DFT results

zircon-type PrCrO4 by r²SCAN+U → O quadrupolar coupling magnitude 3.18 MHz, frequency of the uppermost O NQR line 0.882 MHz